Simulation summary

GGA-PBEsol predicts that intermetallic Co$_{2}$NiCu$_{5}$ [C2/m, No. 12] has an average volume per atom of 11.0 Å³/atom.
r²SCAN gives HfO2 [P42/nmc] (+0.8% uniaxial strain along [110]) an E$_{strain}$ of 0.939 meV per atom and a uniaxial stress σ (positive in tension) of 3.766 GPa.
GGA-PBEsol gives the manganese rhodium antimonide Mn$_{2}$Rh$_{3}$Sb [P$\bar{3}$m1, No. 164] (biaxial ε$_{∥}$ = -1.5%, (0001) plane) a magnetic moment of 1.54 μB/atom.
rigid-ion Morse (force field) gives K2NiF4-type distrontium titanate (biaxial ε$_{∥}$ = +1.5%, (001) plane) an E$_{strain}$ of 3.509 meV per atom and a mean in-plane normal stress in the tension-positive convention of 2.623 GPa.
AM05 predicts that Fe$_{2}$TeS$_{6}$ [P4$_{2}$/mnm, No. 136] (at 10 GPa) has a density of states within about 0.4 eV of the Fermi energy of 0.671 states/eV per atom, a spin polarisation near the Fermi level of -11.54 % and a largest local magnetic moment (spin contribution) of 1.129 μB.
GGA-PBEsol gives EuNi2In2 [C2/m] a crystallographic density D$_{x}$ of 8.405 g/cc, an average nearest-neighbour interatomic distance of 2.594 angstrom, a lattice constant a of 10.12 angstrom, a unit cell dimension b of 4.022 angstrom, a c of 5.002 angstrom and a lattice angle β of the conventional cell of 104.5 °.
r2SCAN+D3(BJ) predicts that CS2 [Pbcn] (remark: doubtful) has an average electron effective mass of 1.38 m0.
r2SCAN+rVV10 gives GaInSSe$_{2}$ [P3m1, No. 156] (same cell size and shape as InSbSSe$_{2}$) a computed minimum direct band gap of 0.724 eV.
rSCAN predicts that PdGa [Pm-3m] has a density of states within about 0.2 eV of the Fermi energy of 0.321 states/eV per atom and a ⟨v$_{F}$⟩ of 9.261 10⁵ m/s.
LAK predicts that Rb2GeBr2I2 [I4/mmm] (-1% biaxial strain in the (001) plane) has a computed minimum direct band gap of 1.503 eV.
SevenNet-l3i5 (machine-learned potential) predicts that a sheet of TiS2 (+1% biaxial strain in its plane) has a softest optical mode frequency at q = 0 (negative if unstable) of 144.4 cm-1.
HISS gives perfluoromethane (CF$_{4}$) [C2/c, No. 15] (at 8 GPa) a computed E$_{gap}$ of 14.61 eV.
r2SCAN+D3(BJ) gives C$_{5}$H$_{4}$Br$_{2}$OS$_{2}$ [C2/c, No. 15] a bulk elastic modulus of 12 GPa.
LDA predicts that intermetallic Mo$_{3}$Hg [Pm$\bar{3}$n, No. 223] has an enthalpy of formation of 0.28 eV/atom.
LDA gives MgB$_{2}$GeO$_{6}$ [R$\bar{3}$, No. 148] an average volume per atom of 8.5 Å³/atom.
optPBE-vdW predicts that AlZnSbSe [R3m, No. 160] has a Voigt–Reuss–Hill shear modulus of 26.09 GPa, a VRH Young's modulus of 66.25 GPa, an elastic stiffness coefficient c$_{11}$ of 85.28 GPa, an elastic stiffness coefficient c$_{12}$ of 29.17 GPa, an elastic stiffness coefficient c$_{13}$ of 26.16 GPa and an elastic stiffness coefficient c$_{33}$ of 98.13 GPa.
AM05 predicts that beta-MoB [Cmcm] (remark: doubtful: the k-mesh, or the interpolation on it, may be too coarse) has a density of states within about 0.2 eV of the Fermi energy of 0.461 states/eV per atom and a ⟨v$_{F}$⟩ of 5.651 10⁵ m/s.
MACE-MPA-0 (machine-learned potential) predicts that Ga$_{6}$BAs$_{7}$ [R3m, No. 160] (remark: without LO-TO splitting) has a top zone-centre optical mode of 431 cm-1.
PET-OMAD-S (machine-learned potential) predicts that the magnesium lead tin telluride MgPb$_{2}$Sn$_{2}$Te$_{5}$ [R3m, No. 160] has an elastic stiffness coefficient c$_{44}$ of 35.32 GPa, a Poisson's ratio ν$_{H}$ in the Hill approximation of 0.288, a v$_{L}$ (polycrystal) of 3.107 km/s, a transverse sound velocity v$_{t}$ of the polycrystalline aggregate of 1.694 km/s and a Debye temperature from elastic constants of 179.2 K.
SCAN predicts that VBiO3 [Pm-3m] (on the lattice of AlBiO3) has a density of states within about 0.2 eV of the Fermi energy of 0.623 states/eV per atom, a spin polarisation near the Fermi level of 75.07 % and a largest local magnetic moment (spin contribution) of 1.541 μB.
r²SCAN predicts that intermetallic CoNiAl [P3m1, No. 156] (remark: doubtful; without LO-TO splitting) has a top zone-centre optical mode of 373 cm-1.
r²SCAN gives Ru8Cu [I4/mmm] a density of states within about 0.2 eV of the Fermi energy of 0.825 states/eV per atom.
LDA gives MnAl [Pm-3m] (+1.5% uniaxial strain along [111], other dimensions held) a computed E$_{gap}$ of 0.00 eV.
rVV10 gives InB5N4P2 [P-6m2] an enthalpy of formation of 0.61 eV/atom.